Calculations on Pb₂Cd₃SeTe₄ [I4mm] (at 4.5 GPa) with r²SCAN yield a change in cell volume of -7.655 %.